[harmonic transition-state theory on RPBE//rev-vdW-DF2] step with initial state cyclo[CCCH2CHCCCHCH2]* and final state CCHCH2CCCH2CHC* on Rh (211): log10 of the forward rate constant in s⁻¹ (200 °C) = 3.9, log10 of the forward rate constant in s⁻¹ (300 °C) = 5.6, log10 of the forward rate constant in s⁻¹ (400 °C) = 6.8, log10 of the backward rate constant in s⁻¹ (300 °C) = 2.1
[harmonic transition-state theory on rev-vdW-DF2] N2H4* → 2 NH2* on Cp-precovered Ru(0001) (1.3 Cp/nm²), slab cell with a surface area of 1.59 nm² (remark: this method missed its lab check on clean surfaces' barriers): log10 of the forward rate constant in s⁻¹ (200 °C) = 10.3, log10 of the forward rate constant in s⁻¹ (300 °C) = 10.7, log10 of the forward rate constant in s⁻¹ (400 °C) = 11.1, log10 of the backward rate constant in s⁻¹ (300 °C, per site at unit coverages) = -6.1
[harmonic transition-state theory on r²SCAN+rVV10//rev-vdW-DF2] surface reaction O2(ad) → 2 O(ad) on Ir(111) with coadsorbed CH2CHCH2 (1.9 nm⁻²), slab cell with a surface area of 1.03 nm² (remark: the same calculation in rev-vdW-DF2 missed its lab check on clean surfaces' barriers): log10 of the forward rate constant in s⁻¹ (200 °C) = 11.3, log10 of the forward rate constant in s⁻¹ (300 °C) = 11.6, log10 of the forward rate constant in s⁻¹ (400 °C) = 11.9, log10 of the backward rate constant in s⁻¹ (300 °C, per site at unit coverages) = -8.8
[harmonic transition-state theory on RPBE//rev-vdW-DF2] bond scission of adsorbed CH3CHCH2 that gives CH2CHCH2* and H* on copper (111) (remark: the reactant is unbound in this method, so this means little): log10 of the forward rate constant in s⁻¹ (200 °C) = 0.9, log10 of the forward rate constant in s⁻¹ (300 °C) = 2.9, log10 of the forward rate constant in s⁻¹ (400 °C) = 4.3
[harmonic transition-state theory on RPBE//rev-vdW-DF2] dissociation step Mo(H2O)(NH2)(ad) → Mo(NH2)(ad) + H2O(ad) on β-Mo2N(001) with mixed Mo/N termination (remark: the saddle is mainly another motion than the bond's breaking): log10 of the forward rate constant in s⁻¹ (200 °C) = 5.3, log10 of the forward rate constant in s⁻¹ (300 °C) = 6.7, log10 of the forward rate constant in s⁻¹ (400 °C) = 7.7, log10 of the backward rate constant in s⁻¹ (300 °C, per site at unit coverages) = 9.6
[harmonic transition-state theory on RPBE//rev-vdW-DF2] reaction MoO(OH)* + H* → MoO* + H2O* on the Mo(110) surface (remark: the saddle is only one stage's, and another may be higher; DFT didn't follow the whole path): log10 of the forward rate constant in s⁻¹ (200 °C, per site at unit coverages) = -6.2, log10 of the forward rate constant in s⁻¹ (300 °C, per site at unit coverages) = -2.7, log10 of the forward rate constant in s⁻¹ (400 °C, per site at unit coverages) = -0.2, log10 of the backward rate constant in s⁻¹ (300 °C, per site at unit coverages) = 9.4
[harmonic transition-state theory on optB88-vdW//rev-vdW-DF2] bond-breaking step that turns adsorbed Al(C2H5)F2 into adsorbed Al(C2H5)F plus fluorine adatom on Al/Ir-terminated IrAl(110) (remark: the same calculation in rev-vdW-DF2 missed its lab check on barriers): log10 of the forward rate constant in s⁻¹ (200 °C) = 5.8, log10 of the forward rate constant in s⁻¹ (300 °C) = 7.1, log10 of the forward rate constant in s⁻¹ (400 °C) = 8.0, log10 of the backward rate constant in s⁻¹ (300 °C, per site at unit coverages) = 12.3, log10 of the reaction probability per collision from the gas (300 °C) = 0.0
[harmonic transition-state theory on r²SCAN+rVV10//rev-vdW-DF2] dissociation of adsorbed Si2Cl6 into SiCl2SiCl3* and Cl* on Si-terminated CoSi2(111) (remark: the same calculation in rev-vdW-DF2 missed its lab check on barriers): log10 of the forward rate constant in s⁻¹ (200 °C) = 3.7, log10 of the forward rate constant in s⁻¹ (300 °C) = 5.3, log10 of the forward rate constant in s⁻¹ (400 °C) = 6.3, log10 of the backward rate constant in s⁻¹ (300 °C, per site at unit coverages) = -4.1, log10 of the reaction probability per collision from the gas (300 °C) = -7.8
[harmonic transition-state theory on RPBE//rev-vdW-DF2] bond scission of adsorbed C2H5 that gives CH3CH* and H* on platinum (111): log10 of the forward rate constant in s⁻¹ (200 °C) = 4.4, log10 of the forward rate constant in s⁻¹ (300 °C) = 5.8, log10 of the forward rate constant in s⁻¹ (400 °C) = 6.8, log10 of the backward rate constant in s⁻¹ (300 °C, per site at unit coverages) = 6.7
[harmonic transition-state theory on optB88-vdW//rev-vdW-DF2] CHNH2* → NH2* + CH* on TiSi2(021) (C49, Si-term., a < c < b) (remark: the same calculation in rev-vdW-DF2 missed its lab check on barriers): log10 of the forward rate constant in s⁻¹ (200 °C) = 2.4, log10 of the forward rate constant in s⁻¹ (300 °C) = 4.3, log10 of the forward rate constant in s⁻¹ (400 °C) = 5.7, log10 of the backward rate constant in s⁻¹ (300 °C, per site at unit coverages) = -10.7
[harmonic transition-state theory on RPBE//rev-vdW-DF2] reaction Ni(Cp)* → Ni* + (Cp)* on Ni/Si-terminated NiSi(111): log10 of the forward rate constant in s⁻¹ (200 °C) = -0.3, log10 of the forward rate constant in s⁻¹ (300 °C) = 2.0, log10 of the forward rate constant in s⁻¹ (400 °C) = 3.6, log10 of the backward rate constant in s⁻¹ (300 °C, per site at unit coverages) = 3.2
[harmonic transition-state theory on rev-vdW-DF2] Si2H6* + F* → SiH3SiH2* + HF* on Si-terminated NbSi2(10-12) (remark: this method missed its lab check on barriers): log10 of the forward rate constant in s⁻¹ (200 °C, per site at unit coverages) = -1.7, log10 of the forward rate constant in s⁻¹ (300 °C, per site at unit coverages) = 1.0, log10 of the forward rate constant in s⁻¹ (400 °C, per site at unit coverages) = 2.9, log10 of the backward rate constant in s⁻¹ (300 °C, per site at unit coverages) = 4.8
[harmonic transition-state theory on RPBE//rev-vdW-DF2] reaction of adsorbed AlH(CH3)2 with adsorbed TiF4 to give adsorbed AlH(CH3)2F and adsorbed TiF3 on Al-terminated γ-TiAl(110): log10 of the forward rate constant in s⁻¹ (200 °C, per site at unit coverages) = 6.5, log10 of the forward rate constant in s⁻¹ (300 °C, per site at unit coverages) = 7.7, log10 of the forward rate constant in s⁻¹ (400 °C, per site at unit coverages) = 8.6
[harmonic transition-state theory on r²SCAN+rVV10//rev-vdW-DF2] bond-breaking step that turns adsorbed SiCl3N(CH3)2 into adsorbed SiCl2N(CH3)2 plus chlorine adatom on Co/Si-terminated CoSi(100) (remark: the same calculation in rev-vdW-DF2 missed its lab check on barriers; an adsorbed state has a lower form, perhaps behind a barrier; DFT didn't follow the whole path; the slab's lower magnetic state isn't used): log10 of the forward rate constant in s⁻¹ (200 °C) = 8.4, log10 of the forward rate constant in s⁻¹ (300 °C) = 8.9, log10 of the forward rate constant in s⁻¹ (400 °C) = 9.2
[harmonic transition-state theory on rev-vdW-DF2] the reaction SiCl2N(CH3)2* → N(CH3)2* + SiCl2* on Si-terminated hexagonal MoSi2(10-11) (remark: this method missed its lab check on barriers; no saddle was found on the path): log10 of the forward rate constant in s⁻¹ (200 °C) = 9.2, log10 of the forward rate constant in s⁻¹ (300 °C) = 10.2, log10 of the forward rate constant in s⁻¹ (400 °C) = 10.8, log10 of the backward rate constant in s⁻¹ (300 °C, per site at unit coverages) = 7.6
[harmonic transition-state theory on optB88-vdW//rev-vdW-DF2] reaction TaH2Cp2* → TaHCp2* + H* on Si-terminated TaSi2(10-12) (remark: the same calculation in rev-vdW-DF2 missed its lab check on barriers; the barrier may be too low, as DFT didn't follow the whole path; the barrier may be far too high, as the path may not begin at the reactant's lowest pose): log10 of the forward rate constant in s⁻¹ (200 °C) = 4.8, log10 of the forward rate constant in s⁻¹ (300 °C) = 6.3, log10 of the forward rate constant in s⁻¹ (400 °C) = 7.4, log10 of the backward rate constant in s⁻¹ (300 °C, per site at unit coverages) = 6.7
[harmonic transition-state theory on RPBE//rev-vdW-DF2] the reaction CH2C(C)CH2* → CH2CCH2* + C* on Al-terminated θ-CuAl2(001) (remark: the surface itself rearranges; the saddle has no imaginary mode on a rigid slab; a much lower path may exist): log10 of the forward rate constant in s⁻¹ (200 °C) = -7.2, log10 of the forward rate constant in s⁻¹ (300 °C) = -3.7, log10 of the forward rate constant in s⁻¹ (400 °C) = -1.1
[harmonic transition-state theory on rev-vdW-DF2] the reaction Zn(C2H5)* + H* → Zn* + C2H6* on Ni(111) (remark: this method missed its lab check on barriers): log10 of the forward rate constant in s⁻¹ (200 °C, per site at unit coverages) = -1.6, log10 of the forward rate constant in s⁻¹ (300 °C, per site at unit coverages) = 1.0, log10 of the forward rate constant in s⁻¹ (400 °C, per site at unit coverages) = 2.8, log10 of the backward rate constant in s⁻¹ (300 °C, per site at unit coverages) = 0.4
[harmonic transition-state theory on RPBE//rev-vdW-DF2] bond scission of adsorbed CHCHCHCHCHCH that gives CHCHCHCHCHC* and H* on cobalt (0001): log10 of the forward rate constant in s⁻¹ (200 °C) = 8.6, log10 of the forward rate constant in s⁻¹ (300 °C) = 9.4, log10 of the forward rate constant in s⁻¹ (400 °C) = 10.0, log10 of the backward rate constant in s⁻¹ (300 °C, per site at unit coverages) = 8.9
[harmonic transition-state theory on optB88-vdW//rev-vdW-DF2] the reaction Ta(HBr)(NH2)Br3* → Ta(NH2)Br3* + HBr* on N-terminated ε-TaN(10-11) (remark: the same calculation in rev-vdW-DF2 missed its lab check on barriers; no saddle was found on the path): log10 of the forward rate constant in s⁻¹ (200 °C) = 13.0, log10 of the forward rate constant in s⁻¹ (300 °C) = 13.1, log10 of the forward rate constant in s⁻¹ (400 °C) = 13.1, log10 of the backward rate constant in s⁻¹ (300 °C, per site at unit coverages) = 4.6
[harmonic transition-state theory on rev-vdW-DF2] acac transfer from adsorbed Al(acac)I2 to the Al/Sc-terminated Al3Sc(111) surface to leave adsorbed AlI2, acac: acetylacetonate (remark: this method missed its lab check on barriers): log10 of the forward rate constant in s⁻¹ (200 °C) = 6.4, log10 of the forward rate constant in s⁻¹ (300 °C) = 7.7, log10 of the forward rate constant in s⁻¹ (400 °C) = 8.7, log10 of the backward rate constant in s⁻¹ (300 °C, per site at unit coverages) = 10.2, log10 of the reaction probability per collision from the gas (300 °C) = 0.0
[harmonic transition-state theory on RPBE//rev-vdW-DF2] scission of RhI2* into RhI* and I* on Si-terminated MnP-type RhSi(011) (cell axes ordered b < a < c): log10 of the forward rate constant in s⁻¹ (200 °C) = 10.2, log10 of the forward rate constant in s⁻¹ (300 °C) = 10.6, log10 of the forward rate constant in s⁻¹ (400 °C) = 10.8, log10 of the backward rate constant in s⁻¹ (300 °C, per site at unit coverages) = 12.7
[harmonic transition-state theory on rev-vdW-DF2] dissociation of adsorbed CH3O into HCHO* and H* on Al-terminated RuAl(100) (remark: this method missed its lab check on barriers; a structure isn't fully relaxed): log10 of the forward rate constant in s⁻¹ (200 °C) = -0.9, log10 of the forward rate constant in s⁻¹ (300 °C) = 1.5, log10 of the forward rate constant in s⁻¹ (400 °C) = 3.3, log10 of the backward rate constant in s⁻¹ (300 °C, per site at unit coverages) = 5.7
[harmonic transition-state theory on optB88-vdW//rev-vdW-DF2] CH2OH* → CH2* + OH* on Ru/Si-terminated RuSi(110) with the CsCl structure (remark: the same calculation in rev-vdW-DF2 missed its lab check on barriers): log10 of the forward rate constant in s⁻¹ (200 °C) = 10.9, log10 of the forward rate constant in s⁻¹ (300 °C) = 11.3, log10 of the forward rate constant in s⁻¹ (400 °C) = 11.5, log10 of the backward rate constant in s⁻¹ (300 °C, per site at unit coverages) = 4.8